DFT results

MnNi6Hg (P-6m2) by PET-OMat-S (machine-learned potential) => elastic stiffness constant C44 50.97 GPa, ν (Hill average) 0.347, speed of sound (longitudinal, polycrystalline) 4.768 km/s, transverse wave speed c_T in a polycrystalline solid 2.305 km/s, Debye temperature derived from elastic moduli 333.8 K
LaInS2 (R-3m) by HSE06 hybrid DFT => unit-cell parameter a 4.245 Å, c lattice constant 22.33 Å, mass density 4.543 g/cm³, average nearest-neighbour interatomic distance 2.992 Å, smallest first-neighbour distance of indium 3.281 Å, d_max from In to its first coordination shell 3.281 Å
Ba4CuAuSb2 (P4/mmm) by DFT (PBEsol) => bulk modulus B_0 35 GPa
Co7Pt (Fm-3m), +2% (001) biaxial strain by EAM (force field) => strain energy 3.091 meV per atom, average in-plane normal stress (+ tensile, − compressive) 1.983 GPa
Zr2Ti2BiSb (I4mm) by r2SCAN meta-GGA => elastic stiffness constant C33 187.5 GPa, elastic stiffness constant C44 20.59 GPa, ν (Hill average) 0.351, speed of sound (longitudinal, polycrystalline) 4.586 km/s, transverse wave speed c_T in a polycrystalline solid 2.196 km/s, Debye temperature derived from elastic moduli 265.8 K
RbCaClBr2 (Cmcm), fixed KCaClBr2 cell by HSE06 hybrid DFT => calculated VBM–CBM gap 5.96 eV
Ga3Al5P7As (R3m), +0.75% biaxial strain in the (0001) plane by DFT (PBEsol) => electron band mass 0.36 m_e
Y4Cu4Se3STe4 (Pm) by r2SCAN meta-GGA => formation enthalpy -1.23 eV/atom